PBEsol run on Hg4MgSe4Te in I-4m2, +3.6% biaxial strain in the (001) plane finished: energy relative to the unstrained structure = 8.543 meV atom⁻¹, half-trace of the in-plane stress tensor (compression negative) = 1.258 GPa
vdW-DF-cx run on ordered NaBr0.75I0.25 in Pm-3m finished: formation energy per atom = -1.83 eV atom⁻¹
LDA run on Ga2In2S3Te in P3m1 (remark: doubtful: the gap is so narrow that the bands may be inverted) finished: CBM effective mass = 0.11 m0
r²SCAN+SOC run on InAlZnY3 in I4/mmm finished: volume = 24.2 A^3/atom
HSE06 run on β-V2N in P-31m finished: lowest q = 0 optical phonon frequency ν_opt (minus sign if imaginary) = 215.5 1/cm
r²SCAN run on Al2Ga2InSb5 in I-4m2 finished: volume = 30.3 A^3/atom
SCAN run on ZnPtNiMg in F-43m (remark: doubtful: a missing or small moment may come from starting with too little spin, or none) finished: formation energy per atom = -0.55 eV atom⁻¹
BEEF-vdW run on W3RuCN3 in P-6m2 finished: DOS within ~0.2 eV of E_F = 0.577 states/eV per atom